Computed values

BiCl₂F (P4/mmm) / DFT (PBE) (remark: doubtful: the cell and its end members may not have kept one structure) / formation energy referenced to the Pm3̄m phases of BiF₃ and BiCl₃: -0.511 meV atom⁻¹